Task: estimate the r2SCAN result for HfTi4C4P in I4/mmm.
Answer: D(E) averaged from about 0.2 eV below to about 0.2 eV above EF 0.222 states/eV per atom

Q: What does PBEsol give for LaCuAl4Ge2 in No. 166?
A: The D(E) averaged from about 0.2 eV below to about 0.2 eV above EF is 0.199 states/eV per atom.

Q: What does PBEsol give for ZrTi2V6 in No. 12?
A: The D(E) averaged from about 0.2 eV below to about 0.2 eV above EF is 1.591 states/eV per atom.

Task: estimate the r2SCAN result for ordered Hf0.5Ti2.5GaO in No. 38.
Answer: D(E) averaged from about 0.2 eV below to about 0.2 eV above EF 0.603 states/eV per atom

Q: What does r²SCAN+rVV10 give for Pd6Cu2B in Fm-3m (+3% biaxial strain in the (001) plane, other dimensions held)?
A: The D(E) averaged from about 0.2 eV below to about 0.2 eV above EF is 0.476 states/eV per atom.

Task: estimate the PBEsol result for WMn2In in P4/mmm.
Answer: D(E) averaged from about 0.2 eV below to about 0.2 eV above EF 0.917 states/eV per atom, average Fermi velocity 1.774 10⁵ m/s, spin polarisation in the vicinity of the Fermi level -73.39 %, largest local magnetic moment (spin contribution) 0.488 Bohr magnetons, spin-orbit-induced magnetic anisotropy energy (positive for an easy axis) -0.177 meV per atom and magnetocrystalline anisotropy energy density (positive for an easy axis) -2.023 MJ/m³

Q: What does PBEsol give for La2Er2In2O in No. 139 (remark: doubtful: the average over energy may be far from the value at the Fermi level itself, and can even change the other way)?
A: The D(E) averaged from about 0.2 eV below to about 0.2 eV above EF is 1.806 states/eV per atom.

Q: What does optPBE-vdW give for Fe7Ni in Pmmm?
A: The D(E) averaged from about 0.2 eV below to about 0.2 eV above EF is 1.050 states/eV per atom, the spin polarisation in the vicinity of the Fermi level is -26.31 % and the largest local magnetic moment (spin contribution) is 2.634 Bohr magnetons.